Calculated properties

Crystal	Symmetry	Case	Method	Magnetic moment within the atomic spheres of the uppermost Cu atoms [μ_B]
Ag2CuF4	#65	(111)-oriented surface, terminated by half a plane of Ag over F	r2SCAN meta-GGA	0.74